First-principles data

the cesium potassium lithium fluoride Cs2K3LiF6 [C2] was studied in DFT-PBEsol (remark: doubtful), where its hole mass (harmonic mean over directions) equals 3.037 m_e.